Computed values

Formula; Space group; Theory; Remark; Formation energy [eV/atom]; observed
ordered PtSi0.25Ge0.75; Pm; PBE; doubtful: it includes the strain energy of another functional's geometry; -0.5; -
SnS2 (tin disulfide); P4_2/mnm; r²SCAN+D3(BJ); doubtful: it includes the strain energy of another functional's geometry; -0.4; SnS2 (P-3m1): formation enthalpy = -40 kcal/mol, or -0.578 eV/atom (298 K)